Calculated properties

| crystal | symmetry | theory | remark | result |
|---|---|---|---|---|
| MnCoNiMg | F-43m, cubic | PET-OMat-S (machine-learned potential) | - | bulk modulus B 123 GPa |
| HfPdAgAl | F-43m, cubic | HISS | - | lowest ω_opt(Γ) (< 0 if imaginary) 100.2 cm-1 |
| rhombohedral double perovskite Ba2BiSbO6 | - | rev-vdW-DF2 | - | calculated bandgap energy 1.97 eV |
| Eu2Cu2SiGe | P-6m2, hexagonal | PBEsol+U | - | DOS near E_F (about ±0.2 eV) 0.819 states/eV per atom; electron spin polarization in an energy window around E_F -16.70 %; largest atomic spin magnetic moment 6.705 μ_B |
| Mg2La3Ag | P4/mmm, tetragonal | hybrid DFT (HSE06) | - | lowest ω_opt(Γ) (< 0 if imaginary) 55.79 cm-1 |
| Ta2NbVN4 | P4mm, tetragonal | MACE-MPA-0 (machine-learned potential) | not the ground state | single-crystal elastic constant C44 91.88 GPa; ν_H 0.338; longitudinal wave velocity of the polycrystalline aggregate 6.371 km/s; shear sound speed (polycrystalline) 3.154 km/s; θ_D from the mean sound velocity 482.5 K |
| Ti6AlSiC4 | P-6m2, hexagonal | HSE12s | - | DOS near E_F (about ±0.4 eV) 0.247 states/eV per atom |
| SrZrGe2O7 | C2, monoclinic | DFT (PBEsol) | - | bulk modulus B 114 GPa |